DFT results

## VMo(110) slab (Fd3̄m, cubic), 12.9 Å slab
DFT (PBEsol) results
density of states within about 0.2 eV of the Fermi level: 0.963 states/eV per atom